Formula  Symmetry  Case  Theory  V/N [Å³ per atom]
rhombohedral ZrS<sub>2</sub>  R-3m  -  r2SCAN+rVV10  23
orthorhombic Cu<sub>2</sub>SnS<sub>2</sub>Te  Imm2  at 12 GPa  BEEF-vdW  20
tetragonal Ca<sub>4</sub>Cu<sub>4</sub>SbAs<sub>3</sub>  I4mm  -  DFT (PBEsol)  20
orthorhombic Hg<sub>4</sub>MgZnSe<sub>4</sub>Te<sub>2</sub>  C222  -  vdW-DF-cx  29